Simulation summary

crystal & space group & method & remark & net magnetization [μB/atom] \\
\hline
PbLu2Te4 & P2/m & r2SCAN+rVV10 & - & 0.00 \\
hexagonal La$_{3}$CSb & P6$_{3}$/mmc & DFT-r2SCAN & - & 0.21 \\
Sr3Pt3Zn & Cmcm & r2SCAN+rVV10 & - & 0.00 \\
triclinic Sr$_{6}$Nb$_{2}$O$_{11}$ (strontium niobium oxide) & P1 & DFT-r2SCAN & - & 0.00 \\
Pr4SnTe3 & I4/mmm & DFT-r2SCAN & 4f moments left out & 0.00 \\
CuMg2AlSe4 & I-4 & DFT-r2SCAN & - & 0.00 \\
orthorhombic Cr$_{3}$Ta$_{8}$O$_{24}$ (chromium tantalum oxide) & Pmm2 & r2SCAN+U & the magnetic order is undecided & 0.08 \\
CoTi4Se8 & C2/m & DFT-r2SCAN & the magnetic order is undecided & 0.11 \\
orthorhombic hafnium pentatelluride & Cmcm & vdW-DF3-opt2 & - & 0.00 \\
jarosite-type NaV$_{3}$(SO$_{4}$)$_{2}$(OH)$_{6}$ & - & r2SCAN+U & the magnetic order is undecided & 0.23 \\
trigonal barium borophosphate & P3$_{2}$21 & r2SCAN+rVV10 & - & 0.00 \\
L10 CrPt & - & r2SCAN+rVV10 & - & 0.00 \\